First-principles data

Q: What does r2SCAN+rVV10 give for Au1 Ba1 C8 [C2/m]?
A: The volume is 12.8 Å³/atom.

Task: estimate the r2SCAN+rVV10 result for As1 N1 O1 [Pmn2_1].
Answer: volume 10.3 Å³/atom

Task: estimate the r2SCAN+rVV10 result for Ba7 Cd2 Te8 [R-3m].
Answer: volume 41.2 Å³/atom

Task: estimate the r2SCAN+rVV10 result for Br1 Cl2 In1 [P4_2/mnm].
Answer: volume 26.3 Å³/atom

Q: What does r2SCAN meta-GGA give for KNiIn4 [Cmcm]?
A: The volume is 24.1 Å³/atom.

Task: estimate the r2SCAN+U result for Nb1 O6 V2 [Pc].
Answer: volume 10.7 Å³/atom

Q: What does r2SCAN meta-GGA give for Ba5 O15 W4 [P-3m1]?
A: The volume is 13.8 Å³/atom.

Task: estimate the r2SCAN meta-GGA result for Ge1 O6 Sn2 [P321].
Answer: volume 11.0 Å³/atom

Task: estimate the r2SCAN meta-GGA result for Co1 Cu1 N32 Ni14 Th16 [Cm].
Answer: volume 12.8 Å³/atom

Task: estimate the r2SCAN+rVV10 result for TiOF2·2H2O [P2_1].
Answer: volume 8.3 Å³/atom

Task: estimate the r2SCAN meta-GGA result for Sc3Hf4Co6 [P4/m].
Answer: volume 16.3 Å³/atom

Task: estimate the r2SCAN+rVV10 result for Ag1 K1 Li1 Sb1 Se4 [I-4].
Answer: volume 27.3 Å³/atom

Task: estimate the r2SCAN+rVV10 result for ordered Hg0.5Cd0.5Te0.25Se0.75 [C2].
Answer: volume 30.1 Å³/atom

Q: What does r2SCAN+rVV10 give for Cs1 Cu1 Se3 Sn1 [Cmcm]?
A: The volume is 27.5 Å³/atom.

Task: estimate the r2SCAN meta-GGA result for C2 Np1 Zr1 [R-3m].
Answer: volume 14.4 Å³/atom

Task: estimate the r2SCAN meta-GGA result for Co8 Ni1 [I4/mmm].
Answer: volume 10.8 Å³/atom